{"formula": "bare 4H-SiC(11-20)", "case": "etch step CF3I(g) → CF2 (near the surface, with no covalent bond to it) + F (on 1 Si) + I (on 1 C and 1 Si) (CF3I breaking its C-I bond), 1.07 nm² cell", "xc": "RPBE//r2SCAN+rVV10", "remark": "not checked against measurements", "adsorption energy of the unreacted molecule (negative = exothermic) [eV]": -0.28, "energy of reaction, separated reactants to product [eV]": -0.68}
{"formula": "gaseous InCl2(dmp)", "case": "name: dichloro(3-dimethylaminopropyl)indium", "xc": "G0W0@ωB97X-D3(BJ)//ωB97X-D3(BJ)", "remark": "not checked against measurements", "binding energy of the occupied level numbered 8 from the HOMO, degenerate sets counted once [eV]": 13.5, "binding energy of the occupied level numbered 9 from the HOMO, degenerate sets counted once [eV]": 14.0, "binding energy of the occupied level numbered 10 from the HOMO, degenerate sets counted once [eV]": 14.0, "binding energy of the occupied level numbered 11 from the HOMO, degenerate sets counted once [eV]": 15.1, "binding energy of the occupied level numbered 12 from the HOMO, degenerate sets counted once [eV]": 15.7, "binding energy of the occupied level numbered 13 from the HOMO, degenerate sets counted once [eV]": 16.5}
{"formula": "the product complex of the gas-phase silylation Rh(MeCp)(chd) + SiH4 → Rh(SiH3)(chd) + MeCpH", "case": "singlet; MeCpH: 1-methylcyclopentadiene, chd: 1,3-cyclohexadiene", "xc": "PBE0-D3(BJ)//ωB97X-D3(BJ)", "remark": "not checked against measurements", "H − H(separated reactants) at 298 K [kJ mol⁻¹]": 6.2}
{"formula": "amorphous In-Ga-Zn oxide (In:Ga:Zn = 4:2:3)", "case": "O atom (bonded to 1 In and 3 Zn; 3.74 Å from the defect) at an O vacancy (charge 0; the missing O was bonded to 1 In, 1 Ga and 1 Zn; nearest metals Ga at 1.7 Å, Zn at 1.9 Å, In at 2.4 Å, Zn at 3.0 Å and Zn at 3.5 Å)", "xc": "HSE06 on r2SCAN geometries", "remark": "such values missed their lab check; a learned potential made the glass; the sign means little, as η is near 1", "¹⁷O C_Q [MHz]": -2.04}
{"formula": "single Br atom on free-standing graphene with a divacancy whose 4 edge carbons are substituted by O", "case": "at the penetration transition state", "xc": "r2SCAN+rVV10", "remark": "bonds of the sheet break open", "guest harmonic frequency ω (highest mode, sheet held rigid) [cm⁻¹]": 332, "wavenumber of the guest's 2nd highest vibration in the harmonic approximation (sheet immobilised) [cm⁻¹]": 187}
{"formula": "alpha-quartz SiO₂", "case": "nitrogen–fluorine complex (N_O–Fᵢ), total spin moment of 1 μB in the +1 charge state and 0 μB in the 0 charge state", "xc": "r2SCAN meta-GGA", "remark": "such energies were too low in their lab check", "vertical emission energy for radiative electron capture at charge state +1 [eV]": 4.21, "optical ionization energy (vertical) for hole detrapping from charge +1 [eV]": 2.39}
{"formula": "GaAl7N8", "sg": "Cm", "case": "interstitial Ag, an ordered alloy", "xc": "HSE06 hybrid DFT", "remark": "a lower state may be missing; this method missed its lab check on levels", "0–0 transition energy for electron capture starting from charge state +2 [eV]": 4.81, "reorganization energy for electron capture by the q = +2 defect [eV]": 0.63, "average phonon energy for electron capture in charge state +2 [meV]": 72, "lower-bound Huang-Rhys factor for capture of an electron by the defect with charge +2": 8.8, "classical nonradiative multiphonon (NMP) barrier for electron capture in charge state +2 [eV]": 6.97, "luminescence peak if a centre of charge +2 captures an electron radiatively [eV]": 4.18}
{"formula": "β-ZrF₄(100) plus one ZrF₄ formula unit", "case": "reaction Zr(OH)* + F* + H2O(g) → Zr(OH)2* + HF(g) at the added Zr atom (originally bonded to 6 F), simulation cell with a 1.54 nm² cross-section parallel to the surface", "xc": "RPBE//r2SCAN+rVV10", "remark": "not checked against measurements", "ΔE of ligand uptake [eV]": 0.31}
{"formula": "monoclinic HfO2", "sg": "P21/c", "case": "C on O's site next to Ca on Hf's site, charge +2, on the O site with 3 Hf at 2.04 to 2.14 Å, atom: O with 1 C at 1.30 Å, 1 Ca at 2.35 Å and 2 Hf at 2.40 to 2.72 Å, 1.3 Å from the defect", "xc": "r2SCAN meta-GGA", "ground-state partial charge on oxygen from Bader analysis [e]": -1.30, "defect-induced change in the Bader charge on oxygen [e]": -0.01}
{"formula": "hydroxylated (010) surface of β-Ga₂O₃ with OH densities of 5.8 nm⁻² (terminal) and 5.8 nm⁻² (bridging)", "case": "surface O atom (bonded to 2 Ga, and to Mg of the adsorbate; 1.8 Å below the adsorbate-free surface's top heavy atom) beside the adsorbed product of the step O-H* + MgCp2 → O-Mg(C5H5)* + CpH, coverage = 0.73/nm2", "xc": "HSE06 ΔSCF on r2SCAN+rVV10 geometries", "remark": "its lab check passed, but had no case like this; the product may have lower forms", "O 1s BE (vs. E_vac of the adsorbate-free surface, one-point calibration to experiment) [eV]": 535.15, "O 1s CLS relative to the substrate component [eV]": -0.60}
{"formula": "one indium atom incorporated substitutionally on the silicon sublattice of tetragonal MoSi₂ at 4.5 Å below the Mo/Si-terminated (110) surface", "xc": "rev-vdW-DF2", "remark": "this method missed its lab check on pure metals", "E_form(In_Si) with respect to InH₃(g) − 3/2 H₂(g) and solid Si [eV]": 0.21}
{"formula": "amorphous Al₂O₃ on cubic bixbyite In₂O₃(001)", "case": "O atom (bonded to 3 Al at 1.73 to 1.90 Å; 2.2 Å from the defect's centre; 2.4 Å into the amorphous Al2O3 from the interface) at an O vacancy (charge 0; 1.9 Å into the amorphous Al2O3 from the interface) in a stack", "xc": "PBEsol ΔSCF on HSE06 geometries", "remark": "atoms' shifts narrowly missed their lab check; one small model of the interface", "XPS binding-energy shift of O 1s from the same atom's defect-free value [eV]": -0.12, "ΔEB^initial(O 1s) vs. the same atom without the defect [eV]": 0.24, "screening part of the defect-induced O 1s core-level shift (same atom, with vs. without the defect) [eV]": -0.36}
{"formula": "NH-decorated oxygen vacancy close to the a-SiO₂/a-InGaZnO₄ interface in model 2", "case": "a-InGaZnO₄ side of interface 1, d = 0.5 Å", "xc": "TASK", "remark": "one site in one model; a metastable level in HSE06; the glass itself may hold the carrier; the passivant doesn't stay bonded at the defect; includes a wider rearrangement of the stack; an unsure charge correction; the same calculation in HSE06 missed its lab check", "thermodynamic transition level ε(+5/+4) relative to the valence band maximum of amorphous InGaZnO₄ [eV]": 2.45}
{"formula": "HfZrO4", "sg": "Pc", "case": "Al on Hf's site next to C on O's site, polar orthorhombic phase, Hf and Zr in alternate (001) planes, charge 0, spin 1/2, on the O site with 2 Hf and 1 Zr at a mean 2.11 Å, about C1 symmetry, nucleus: Zr with 7 O at 2.03 to 2.78 Å and 1 C at 2.31 Å, 2.31 Å from the atom with the most spin", "xc": "HSE06 hybrid DFT", "remark": "the isotropic part is numerically unsure by about 3 MHz; the isotropic part lacks core polarization", "a_iso(⁹¹Zr) [MHz]": 13.7}
{"formula": "amorphous In-Ga-Zn-O (In:Ga:Zn = 1:4:1)", "case": "O atom (bonded to 1 In, 2 Ga and 1 Zn; 2.52 Å from the defect) at interstitial H (charge -1; as H on metal; nearest metals Zn at 1.8 Å, In at 1.9 Å, Ga at 2.9 Å, Zn at 2.9 Å and In at 3.1 Å)", "xc": "LAK on r2SCAN geometries", "remark": "such values missed their lab check; a learned potential made the glass; usually not the lowest form at this charge", "¹⁷O C_Q [MHz]": 2.17}
{"formula": "the aqueous half-reaction [TeO2F(OH)3]²⁻ + 2 H⁺ + 2 e⁻ ⇌ [TeO2F(OH)]²⁻ + 2 H2O", "xc": "r2SCAN-D4/SMD//B3LYP-D4 with 12 explicit outer waters", "remark": "the method's mean absolute error on like measurements is 0.30 V", "standard potential E° vs. SHE [V]": 0.91}